Calculated properties

We ran r²SCAN+rVV10//rev-vdW-DF2 on an adlayer of chd on Rh(100) (1.16 nm² cell, chd: 1,3-cyclohexadiene) (remark: not checked against measurements; at best metastable in rev-vdW-DF2; a forced packing, past saturation; lies above a mixture of thinner and denser layers in rev-vdW-DF2) and found that its average binding energy per adsorbate at 4.3 per nm², with negative meaning bound is -1.23 eV. When an adlayer of cod on Al/Cu-terminated η2-CuAl(001) (axes b < c < a) (1.48 nm² cell, cod: 1,5-cyclooctadiene) is calculated with optB88-vdW//rev-vdW-DF2 (remark: not checked against measurements), the average binding energy per adsorbate at 0.7 per nm², with negative meaning bound is -1.54 eV, the average binding energy per adsorbate at 1.4 per nm², with negative meaning bound is -1.56 eV, the average binding energy per adsorbate at 2.0 per nm², with negative meaning bound is -1.55 eV and the average binding energy per adsorbate at 2.7 per nm², with negative meaning bound is -1.45 eV.